We ran rev-vdW-DF2 on the cyclo-C(CC)CCHCCHCH adsorption structure on Ru(10-11) and found that its net adsorbate charge (Bader partitioning of the electron density) is -1.44 e, its Δφ on adsorption at 0.93 nm² per adsorbate is -0.46 eV and its upper end of the adsorbate's harmonic vibrational spectrum is 3072 cm^-1.